Computed values

Crystal	Symmetry	Functional	Magnetization M [μB per atom]
AlCdCuTe3	Cc, monoclinic	r2SCAN meta-GGA	0.0